formula & space group & system & functional & remark & result \\
\hline
single Ru adatom on Ag(1 ML, pseudomorphic)/W(110) & - & - & RPBE & the same calculation in r2SCAN+rVV10 missed its lab check on metal adatoms; the clean slab's structure differs between functionals; the added element's arrangement is assumed & energy of adsorption from the free atom (negative for stable adsorption) -2.460 eV \\
P6_3mc ZnO with a substitutional Ti_Zn concentration of 8.8×10²⁰ cm⁻³ (2.08% of Zn sites) & - & neutral dopants on a regular lattice, r2SCAN cell of the dopant-free crystal, SOC off & TASK on r2SCAN geometries & the same calculation in HSE06 missed its lab check; the Fermi level is uncertain & Fermi energy referenced to the VBM 3.396 eV; shift of the absorption edge to higher energy 1.513 eV \\
the reaction Al(CH3)3F* → Al(CH3)2F* + CH3* on Mo(111) & - & - & optB88-vdW//rev-vdW-DF2 & this method puts whole depositions too far uphill & reaction energy with each species adsorbed separately -1.46 eV \\
TiCl$_{2}$* → TiCl* + Cl* on the Si/Ti-terminated C54-TiSi$_{2}$(131) surface (lattice parameters a < b < c) & - & - & r2SCAN+rVV10//rev-vdW-DF2 & this method puts whole depositions too far uphill & reaction energy with each species adsorbed separately 0.92 eV \\
α-cristobalite SiO2(101) with 4.9 NH2 per nm² & - & (dimethylamino)trimethylsilane adsorbed, 1.63 nm² cell, gas at 10 Pa & transition-state theory on HSE06-D3(BJ)//r2SCAN+rVV10 & not checked against measurements; the slab has a lower form; the surface is metastable, as it has a lower form & log10 of the equilibrium fractional coverage by the intact molecule at 250 °C, ignoring reactions -6.9 \\
polar orthorhombic (Pca21) HfO2 with Gd on 6.25% of the cation sites and compensating vacancies on 1.56% of the O sites & - & (001) film at +3% biaxial strain, one quasi-random Hf30Gd2O63 cell & r2SCAN+rVV10 & not checked against measurements & lattice parameter a 5.408 Å; lattice constant b 5.187 Å; c-axis lattice constant 4.997 Å \\
Si-Si bond cleavage in Si(SiH$_{3}$)$_{2}$(OH)-SiH$_{3}$ (a cluster model of silicon) by HF$_{2}$⁻ in aqueous solution & - & associative pathway, 2 additional explicit waters, etchant concentration 1 mol/L & ωB97M-V/C-PCM//B3LYP-D4 & this method missed its lab check & ΔG(separated reactants → reactant complex) at 25 °C 18.4 kJ mol⁻¹; Gibbs free energy of the first transition state (Si-F bond formation and 2 H transfers) relative to the separated reactants at 25 °C 58.1 kJ mol⁻¹; free-energy difference at 25 °C (first intermediate, an adduct, minus separated reactants) 34.3 kJ mol⁻¹; ΔG$_{TS2}$ (Si-Si breaking, T = 25 °C, relative to the free reactants) 70.4 kJ mol⁻¹; Gibbs energy of the 2nd intermediate with respect to the infinitely separated reactants at 25 °C (bond ruptured, new group attached to the centre) 63.3 kJ mol⁻¹; ΔG of the product complex vs. separated reactants (25 °C) -94.7 kJ mol⁻¹ \\
MoP (molybdenum phosphide) & No. 187 & freestanding 1.11-nm-thick (0001)-oriented thin film, 7-atomic-layer slab, Mo termination on both surfaces, ordered F overlayer adsorbed on the upper one at a coverage of 5.5 atoms/nm², 300 K, current ∥ [1-100] & PBEsol + non-self-consistent spin-orbit coupling on rescaled r2SCAN geometries & not checked against measurements; functionals differ widely on its moments & ballistic Landauer conductance per width 9.17 G₀/nm; area-normalized ballistic conductance 0.643 ×10¹⁵ S/m²; ratio of ballistic conductance per cross-sectional area to that of the bulk 1.04; conductivity ratio σ/σ$_{bulk}$ assuming equal, constant relaxation times 0.461; ballistic conductance relative to the clean film along the same crystal direction 0.937 \\